Calculations on GaGeTi₃V₃ (space group R3) with PET-OMAD-S (machine-learned potential) yield a volume of 14.3 Å³/atom.
With PBE+D3(BJ), we obtain for 1T-PtSe₂ (space group P3̄m1) (+2% strain applied along the [0001] axis) a calculated band gap of 0.00 eV. As measured, PtSe2 (1T, P-3m1) has a band gap of 0.62 eV (film, bilayer, scanning tunneling spectroscopy).
With PBE+D3(BJ), we obtain for Cl₆NiOs (space group C2) a net moment of 0.00 μB/atom.
Calculations on AlO₄Ta (space group C2/m) (uniaxial ε_[010] = -1.5%, ε_⊥ = 0) with GGA-PBE (remark: doubtful) yield a mean electron mass of 1.30 m_e.
With GGA-PBE, we obtain for AgBi₃Na₂S₆ (space group C2/m) (under biaxial strain of +1% in the (001) plane) an energy relative to the unstrained cell of 1.189 meV/atom and a mean in-plane stress, positive in tension of 0.760 GPa.
With PBE0@PBE, we obtain for HfSnTe4 (space group I-4) (+1.2% biaxial strain in the (001) plane) a calculated smallest direct gap of 1.925 eV.
Calculations on AlHf₄N₃ (space group P6₃/mmc) with GGA-PBEsol yield a volume of 13.3 Å³/atom.
Calculations on PtCu (space group P-6m2) with MACE-MPA-0 (machine-learned potential) yield a volume of 14.0 Å³/atom.
With PET-OMat-S (machine-learned potential), we obtain for FePd (space group Pm3̄m) (with the lattice vectors of CoFe) (remark: without LO-TO splitting) a top optical phonon of 291 cm-1.
Calculations on Ge₂Sb₂Se₂Te₃ (space group Cm) with GLLB-SC yield a mean electron mass of 0.23 m_e.
Calculations on Al₃B₅N₈ (space group Pmm2) with HSE06@PBE yield a calculated band gap of 4.10 eV.
With GGA-PBE, we obtain for GeSi₃Ti₄ (space group P2/m) (uniaxial ε_[100] = +1.5%, ε_⊥ = 0) a density of states within about 0.2 eV of the Fermi level of 0.563 states/eV per atom, an energy relative to the unstrained cell of 1.192 meV/atom and a uniaxial stress, positive in tension of 2.288 GPa.